Simulation summary

Cl replacing Ni at a (101) twin boundary in NiSi (MnP-type) (0.99 solute atoms per nm²) was studied in PBEsol + Landauer transport (remark: the same calculation in r2SCAN missed its lab check on pure metals' clean boundaries; a lower structure may exist; may not be converged), where its excess specific resistance relative to the clean boundary equals -0.010 fΩ m², its Sharvin-corrected specific resistance equals 1.60 fΩ m², its mean reflection coefficient for electrons equals 50.2 % and its Landauer–Büttiker conductance per unit area equals 0.3145 ×10¹⁵ S/m².